formula & space group & system & functional & remark & log10 of the solubility in Cl atoms per host atom (100 °C) & log10 of the solubility in Cl atoms per host atom (400 °C) & log10 of the solubility in Cl atoms per host atom (800 °C) \\
\hline
Ta & Im-3m, No. 229 & one chlorine atom captured by a single vacancy, vacancies in equilibrium, under 1 bar of Cl2, if no compound forms & RPBE on rescaled r²SCAN geometries & not checked against measurements & -29.7 & -18.1 & -12.7 \\
Pt & Fm-3m & interstitial Cl, under 1 bar of Cl2, if no compound forms & DFT (r2SCAN) & not checked against measurements; run without spin, though r2SCAN would give the crystal moments; the small cell strains the interstitial, raising its energy & -76.4 & -44.5 & -29.6 \\
Pd & Fm-3m, No. 225 & one chlorine atom captured by a single vacancy, vacancies in equilibrium, under 1 bar each of HCl and H2, if no compound forms & DFT (r2SCAN) & not checked against measurements; run without spin, though r2SCAN would give the crystal moments & -32.8 & -19.6 & -13.4 \\
Ir & Fm-3m, No. 225 & one chlorine atom captured by a single vacancy, vacancies in equilibrium, under 1 bar of Cl2, if no compound forms & r²SCAN+rVV10 on rescaled r²SCAN geometries & not checked against measurements & -61.7 & -35.7 & -23.6 \\
IrAl & Pm-3m & interstitial Cl, under 1 bar each of HCl and H2, if no compound forms & r²SCAN+rVV10 on rescaled r²SCAN geometries & not checked against measurements; the real crystal is probably full of vacancies, unlike this ideal one; the small cell strains the interstitial, raising its energy & -131.9 & -75.3 & -48.9 \\